DFT results

According to MACE-MPA-0 (machine-learned potential), Ir5NiSe8 (F-43m) has a Voigt–Reuss–Hill shear modulus of 40.53 GPa, a polycrystalline Young's modulus (Hill) of 108.9 GPa, a single-crystal elastic constant C11 of 173.9 GPa, a single-crystal elastic constant C12 of 87.68 GPa, a single-crystal elastic constant C44 of 38.88 GPa and a Voigt-Reuss-Hill Poisson ratio ν_VRH of 0.344. At the r2SCAN level, monoclinic Nb1 P2 (No. 12) shows a calculated band-gap energy of 0.0 eV. At the MS1 level, tetragonal In1 Mn2 Rh3 (No. 123) shows a reflectance (589 nm) of 53.39 %, an extinction coefficient at 589 nm of 3.070, a n(193 nm) of 1.280 and an extinction coefficient at 193 nm of 1.693. According to PET-OMAD-S (machine-learned potential), YTi2Ge4 (Immm) has a bulk modulus B of 97 GPa. At the SevenNet-0 (machine-learned potential) level, monoclinic Al2 Hf1 Ti2 Zn2 (No. 8) (Cm chemical order, 70% hetero-pairs) shows an average volume per atom of 16 Å3/atom. According to HISS+SOC, cubic Ba1 Ca1 Nb1 O6 Ta1 (No. 216) (uniaxial ε_[001] = +3%, ε⊥ = 0) has an average DOS within approximately ±0.2 eV of the Fermi level of 0.239 states/eV per atom, a ΔE vs. the undeformed cell of 11.96 meV per atom and an axial stress under uniaxial loading (tensile positive) of 9.334 GPa. At the PBEsol level, tetragonal Co1 Pd1 Si2 Sr2 (No. 115) (remark: without LO-TO splitting) shows a highest-frequency Γ mode without LO–TO splitting of 373 cm^-1. According to LDA, Cr3Ge (Fm-3m) (-1% biaxial strain in the (111) plane) has an average DOS within approximately ±0.2 eV of the Fermi level of 1.025 states/eV per atom, a Fermi-surface average of vF of 2.801 10⁵ m/s, a max. atomic spin moment ms of 0.000 μ_B and an electron spin polarization in an energy window around EF of -48.79 %.